Q: What does HSE06 on r²SCAN+rVV10 geometries give for vacancy-compensated antipolar Pbca-ZrO2 (6.25 cation% Al, 3.12 cation% Ce, 1.56% of O sites vacant) (relaxed lattice parameters and positions (zero stress), one Zr29Al2CeO63 SQS, no configurational averaging) (remark: not checked against measurements)?
A: The relative energy (polar Pca2_1 phase = 0) is 1.5 meV per formula unit.

Q: What does r²SCAN+rVV10 give for iron-doped o-HfO2 (Pbcn), dopant content 18.8% of cation sites, compensating oxygen-vacancy content 4.69% of oxygen sites (relaxed lattice parameters and positions (zero stress), one Hf26Fe6O61 SQS, no configurational averaging) (remark: not checked against measurements)?
A: The relative energy (polar Pca2_1 phase = 0) is 45.8 meV per formula unit.

Q: What does DFT (LDA) give for monoclinic (P21/c) HfO2 with Y on 12.5% of the cation sites and Nb on 12.5% of the cation sites (stress-free, one quasi-random Hf24Y4Nb4O64 cell) (remark: not checked against measurements)?
A: The relative energy (polar Pca2_1 phase = 0) is -29.9 meV per formula unit.

Task: estimate the HSE06 on r²SCAN+rVV10 geometries result for antipolar orthorhombic Pbca ZrO2 with a carbon cation fraction of 3.12% (relaxed lattice parameters and positions (zero stress), one Zr31CO64 SQS, no configurational averaging) (remark: not checked against measurements).
Answer: relative energy (polar Pca2_1 phase = 0) -4.4 meV per formula unit

Task: estimate the HSE06 on r²SCAN+rVV10 geometries result for 3.12 cat.% La + 3.12 cat.% Al co-doped tetragonal HfO2 (P42/nmc) with compensating O vacancies on 1.56% of O sites (relaxed lattice parameters and positions (zero stress), one Hf30LaAlO63 SQS, no configurational averaging) (remark: the same calculation in r2SCAN+rVV10 missed its lab check; the tetragonal cell is distorted, and is tetragonal only on average).
Answer: relative energy (polar Pca2_1 phase = 0) 5.8 meV per formula unit

Task: estimate the DFT (LDA) result for antipolar orthorhombic Pbca ZrO2 with 3.12% uncompensated O vacancies on the O sites (Zr32O62 supercell, cell shape and volume relaxed to zero stress) (remark: not checked against measurements).
Answer: relative energy (polar Pca2_1 phase = 0) -15.9 meV per formula unit

Task: estimate the DFT-r2SCAN result for cation-anion co-doped m-ZrO2 (P21/c), Ta on 3.12% of cation sites, N on 1.56% of anion sites (relaxed lattice parameters and positions (zero stress), one Zr31TaO63N SQS, no configurational averaging) (remark: not checked against measurements).
Answer: relative energy (polar Pca2_1 phase = 0) -53.2 meV per formula unit

Q: What does r²SCAN+rVV10 give for the P21/c monoclinic phase of HfO2 with Sc dopants on 3.12% of cation sites and Ta co-dopants on 3.12% (relaxed lattice parameters and positions (zero stress), one Hf30ScTaO64 SQS, no configurational averaging) (remark: not checked against measurements)?
A: The relative energy (polar Pca2_1 phase = 0) is -45.0 meV per formula unit.

Task: estimate the r²SCAN+rVV10 result for tetragonal P42/nmc HfO2 with In substituting 12.5% of the cation sites and charge-compensating vacancies on 3.12% of the O sites (relaxed lattice parameters and positions (zero stress), one Hf28In4O62 SQS, no configurational averaging) (remark: this method missed its lab check; the tetragonal cell is distorted, and is tetragonal only on average).
Answer: relative energy (polar Pca2_1 phase = 0) 9.1 meV per formula unit

Q: What does DFT (LDA) give for antipolar orthorhombic (Pbca) Hf0.5Zr0.5O2 with In on 6.25% of the cation sites and Ta on 6.25% of the cation sites (stress-free, one quasi-random Hf14Zr14In2Ta2O64 cell) (remark: not checked against measurements)?
A: The relative energy (polar Pca2_1 phase = 0) is -14.4 meV per formula unit.

Task: estimate the HSE06 on r²SCAN+rVV10 geometries result for Ti:HfO2 in the non-polar Pbcn phase, 9.38% Ti on cation sites (relaxed lattice parameters and positions (zero stress), one Hf29Ti3O64 SQS, no configurational averaging) (remark: not checked against measurements).
Answer: relative energy (polar Pca2_1 phase = 0) -33.7 meV per formula unit

Task: estimate the DFT (LDA) result for tetragonal P42/nmc ZrO2 with Dy substituting 12.5% of the cation sites and charge-compensating vacancies on 3.12% of the O sites (relaxed lattice parameters and positions (zero stress), one Zr28Dy4O62 SQS, no configurational averaging) (remark: the same calculation in r2SCAN+rVV10 missed its lab check; a more distorted form of the stress-free polar phase is lower).
Answer: relative energy (polar Pca2_1 phase = 0) -72.6 meV per formula unit

Q: What does DFT (LDA) give for antipolar orthorhombic (Pbca) HfO2 with Si on 6.25% of the cation sites and uncompensated vacancies on 3.12% of the O sites (stress-free, one quasi-random Hf30Si2O62 cell) (remark: not checked against measurements)?
A: The relative energy (polar Pca2_1 phase = 0) is 6.1 meV per formula unit.

Q: What does HSE06 on r²SCAN+rVV10 geometries give for antipolar orthorhombic (Pbca) ZrO2 with Si on 6.25% of the cation sites, with the dopants filling adjacent cation planes in turn, normal to the polar phase's c axis (Zr30Si2O64 supercell, cell shape and volume relaxed to zero stress) (remark: not checked against measurements)?
A: The relative energy (polar Pca2_1 phase = 0) is 2.4 meV per formula unit.

Task: estimate the HSE06 on r²SCAN+rVV10 geometries result for HfO2:Er (6.25 cat%) in the monoclinic P21/c phase with compensating V_O on 1.56% of sites (relaxed lattice parameters and positions (zero stress), one Hf30Er2O63 SQS, no configurational averaging) (remark: not checked against measurements).
Answer: relative energy (polar Pca2_1 phase = 0) -62.9 meV per formula unit

Q: What does HSE06 on r²SCAN+rVV10 geometries give for tetragonal P42/nmc HfO2 with Sc substituting 12.5% of the cation sites and charge-compensating vacancies on 3.12% of the O sites (relaxed lattice parameters and positions (zero stress), one Hf28Sc4O62 SQS, no configurational averaging) (remark: the same calculation in r2SCAN+rVV10 missed its lab check; the tetragonal cell is distorted, and is tetragonal only on average)?
A: The relative energy (polar Pca2_1 phase = 0) is 11.1 meV per formula unit.

Q: What does DFT (LDA) give for the P21/c monoclinic phase of ZrO2 with La dopants on 6.25% of cation sites and Ta co-dopants on 6.25% (relaxed lattice parameters and positions (zero stress), one Zr28La2Ta2O64 SQS, no configurational averaging) (remark: not checked against measurements)?
A: The relative energy (polar Pca2_1 phase = 0) is -20.6 meV per formula unit.

Q: What does DFT-r2SCAN give for Y:HfO2 in the antipolar Pbca phase, 12.5 cation% Y, with compensating V_O on 3.12% of O sites (relaxed lattice parameters and positions (zero stress), one Hf28Y4O62 SQS, no configurational averaging) (remark: not checked against measurements)?
A: The relative energy (polar Pca2_1 phase = 0) is -3.1 meV per formula unit.

Q: What does DFT (LDA) give for orthorhombic HfO2 (Pbcn, nonpolar) doped with 12.5 cation% Ta and 6.25 anion% N (relaxed lattice parameters and positions (zero stress), one Hf28Ta4O60N4 SQS, no configurational averaging) (remark: not checked against measurements)?
A: The relative energy (polar Pca2_1 phase = 0) is 115.5 meV per formula unit.

Task: estimate the r²SCAN+rVV10 result for 6.25 cat.% Gd + 6.25 cat.% Sc co-doped tetragonal Hf0.5Zr0.5O2 (P42/nmc) with compensating O vacancies on 3.12% of O sites (relaxed lattice parameters and positions (zero stress), one Hf14Zr14Gd2Sc2O62 SQS, no configurational averaging) (remark: this method missed its lab check; the polar phase is strongly distorted).
Answer: relative energy (polar Pca2_1 phase = 0) -5.3 meV per formula unit

Q: What does HSE06 on r²SCAN+rVV10 geometries give for tetragonal (P42/nmc) Hf0.5Zr0.5O2 with S on 3.12% of the anion sites (relaxed lattice parameters and positions (zero stress), one Hf16Zr16O62S2 SQS, no configurational averaging) (remark: the same calculation in r2SCAN+rVV10 missed its lab check; the tetragonal cell is distorted, and is tetragonal only on average)?
A: The relative energy (polar Pca2_1 phase = 0) is 45.2 meV per formula unit.

Task: estimate the DFT-r2SCAN result for Y,F-codoped t-HfO2 (P42/nmc) with 6.25% Y on the cation sublattice and 3.12% F on the anion sublattice (relaxed lattice parameters and positions (zero stress), one Hf30Y2O62F2 SQS, no configurational averaging) (remark: the same calculation in r2SCAN+rVV10 missed its lab check; the tetragonal cell is distorted, and is tetragonal only on average).
Answer: relative energy (polar Pca2_1 phase = 0) 68.3 meV per formula unit

Q: What does DFT-r2SCAN give for tetragonal P42/nmc Hf0.5Zr0.5O2 with Ba substituting 6.25% of the cation sites and charge-compensating vacancies on 3.12% of the O sites (relaxed lattice parameters and positions (zero stress), one Hf15Zr15Ba2O62 SQS, no configurational averaging) (remark: the same calculation in r2SCAN+rVV10 missed its lab check; the tetragonal cell is distorted, and is tetragonal only on average)?
A: The relative energy (polar Pca2_1 phase = 0) is -3.1 meV per formula unit.

Q: What does DFT (LDA) give for Hf0.5Zr0.5O2:Be (9.38 cat%) in the monoclinic P21/c phase with compensating V_O on 4.69% of sites (relaxed lattice parameters and positions (zero stress), one Zr15Hf14Be3O61 SQS, no configurational averaging) (remark: not checked against measurements)?
A: The relative energy (polar Pca2_1 phase = 0) is -46.7 meV per formula unit.